Task: estimate the r2SCAN result for Ti8NbMo2 (space group C2/m).
Answer: elastic stiffness C46 -1.6 GPa

Q: What does HSE06 give for the cesium iron oxide Cs$_6$Fe$_2$O$_5$ (space group C2/m)?
A: The theoretical energy gap is 2.8 eV.

Q: What does r2SCAN+U give for the sodium manganese palladium oxide Na$_2$Mn$_2$PdO$_6$ (space group C2/m)?
A: The m$_e$* (DOS) is 4.1 m_0, the conduction-band effective DOS at 300 K is 2.1e+20 cm⁻³, the energy separation to the next conduction band of the same spin is 0.30 eV, the hole eff. mass is 9.6 m_0, the effective hole mass for density of states calculations is 10 m_0 and the effective density of states at the valence band edge at 300 K is 8.5e+20 cm⁻³.

Q: What does r2SCAN give for intermetallic MoNi$_4$Pt$_4$ (space group I4/mmm)?
A: The average volume per atom is 13 Å³ per atom.

Task: estimate the r2SCAN result for intermetallic MgAg$_6$Ga$_2$ (space group C2/m).
Answer: bulk modulus B 90 GPa

Q: What does r2SCAN give for Ru$_2$YSiP (space group I4mm)?
A: The interband ε$_2$ at 0.5 eV is 18, the interband ε$_2$ at 0.75 eV is 25, the interband ε$_2$ at 1 eV is 27, the interband ε$_2$ at 1.25 eV is 12, the interband ε$_2$ at 1.5 eV is 9.2 and the interband ε$_2$ at 2 eV is 12.

Task: estimate the r2SCAN result for intermetallic Ta$_6$Nb$_5$Al (space group Immm).
Answer: interband ε$_2$ at 3 eV 15 and interband ε$_2$ at 5 eV 16

Task: estimate the r2SCAN result for Zn$_2$Rh$_2$CoFeTa$_2$ (space group P-4m2).
Answer: Fermi-level density of states 0.41 per eV per atom

Task: estimate the r2SCAN result for Ca5Pd6P6 (space group Pmma).
Answer: heat of formation -1.1 eV/atom

Q: What does HSE06 give for KNaCeBr6 (space group P42nm)?
A: The theoretical energy gap is 2.3 eV.

Task: estimate the r2SCAN result for Ba2Ca3Pt2 (space group C2/m).
Answer: Ba 5p orbital occupancy per atom 6.0, occupied Ba 5p band centre relative to E$_F$ -14.22 eV, Pt 5d orbital occupancy per atom 9.5 and occupied Pt 5d band centre relative to E$_F$ -2.94 eV

Task: estimate the r2SCAN result for intermetallic Hf$_3$Pd$_2$PtGa$_3$ (space group P-6).
Answer: orbital-resolved DOS at E$_F$ for Hf 5d (eV⁻¹ per Hf atom) 0.61, orbital-resolved DOS at E$_F$ for Pd 4d (eV⁻¹ per Pd atom) 0.14, orbital-resolved DOS at E$_F$ for Pt 5d (eV⁻¹ per Pt atom) 0.17, orbital-resolved DOS at E$_F$ for Ga 4s (eV⁻¹ per Ga atom) 0.023 and orbital-resolved DOS at E$_F$ for Ga 4p (eV⁻¹ per Ga atom) 0.20

Q: What does r2SCAN give for intermetallic Hf$_3$Cu$_2$Zn$_3$ (space group P-62m)?
A: The unscreened Drude ħω_p is 3.68 eV, the unscreened plasma energy (minimum over polarisation directions) is 2.50 eV, the lowest plasmon excitation energy is 15.15 eV, the Q$_{LSP}$ (−ε′/ε″) at 633 nm is 0.26, the solar absorptance α$_s$ (opaque) is 41 % and the visible light transmission (VLT) through a 10 nm film is 24 %.

Q: What does r2SCAN shifted to the HSE06 gap + SOC give for intermetallic SrMg$_2$Bi$_2$ (space group P-3m1)?
A: The n$_∞$ is 3.40, the electronic contribution to the dielectric constant is 11.6, the optical constant n at 589 nm is 4.09, the long-wavelength Δn is 0.040, the optical birefringence at 589 nm is 0.177 and the optical absorption edge at 1 μm⁻¹ (direct transitions only) is 0.83 eV.

Q: What does r2SCAN give for intermetallic Sr$_3$Ag$_8$Al$_3$ (space group C2/m)?
A: The orbital-resolved DOS at E$_F$ for Sr 4d (eV⁻¹ per Sr atom) is 0.56, the orbital-resolved DOS at E$_F$ for Ag 4d (eV⁻¹ per Ag atom) is 0.047 and the orbital-resolved DOS at E$_F$ for Al 3p (eV⁻¹ per Al atom) is 0.68.

Task: estimate the r2SCAN result for Sc2PtCu (space group P4/mmm).
Answer: electric field gradient V$_{zz}$ at Sc 1.56 ×10²¹ V/m², quadrupole asymmetry parameter for scandium 0.70, Sc quadrupolar coupling constant C$_Q$ (absolute value) 8.28 MHz, highest Sc NQR frequency 1.68 MHz, electric field gradient V$_{zz}$ at Cu -0.88 ×10²¹ V/m² and quadrupole asymmetry parameter for copper 0.00